Simulation summary

1. FeMnSr3O7 [I4mm]: HSE12s net magnetization 0.58 Bohr magnetons per atom
2. Pd3Co2In2 [C2/m], -1.5% biaxial strain in the (100) plane: MVS net magnetization 0.54 Bohr magnetons per atom
3. CuAg2F4 [Cmce], (001) biaxial strain, ε = +0.5%: RS-DDH net magnetization 0.14 Bohr magnetons per atom
4. CrBaLi2O4 [I-42m]: DFT-HSE06 net magnetization 0.25 Bohr magnetons per atom
5. Co5PtMo2 [Amm2]: DFT-PBEsol net magnetization 0.17 Bohr magnetons per atom
6. PtFe5 [C2/m], spins ferromagnetic: EV93 net magnetization 2.31 Bohr magnetons per atom
7. NiPd2RhFe4 [P4/mmm]: DFT-r2SCAN net magnetization 1.78 Bohr magnetons per atom
8. Bi3IrMn [Cmmm]: optB86b-vdW net magnetization 0.75 Bohr magnetons per atom